- PaTcO5 (space group C2/c): r2SCAN intraband plasma frequency 1.20 eV, √⟨v_F²⟩ 1.58 ×10⁵ m/s, resistivity–mean free path product (ρλ) 59.7 ×10⁻¹⁶ Ω m², minimum plasma frequency 1.00 eV, maximum plasma energy ħω_p 1.39 eV, resistivity scaling figure of merit ρλ for the best axis 44.8 ×10⁻¹⁶ Ω m²
- intermetallic Ba4RhAg (space group No. 15): r²SCAN+rVV10 intraband plasma frequency 1.26 eV, √⟨v_F²⟩ 2.64 ×10⁵ m/s, resistivity–mean free path product (ρλ) 86.7 ×10⁻¹⁶ Ω m², minimum plasma frequency 1.16 eV, maximum plasma energy ħω_p 1.36 eV, resistivity scaling figure of merit ρλ for the best axis 72.3 ×10⁻¹⁶ Ω m²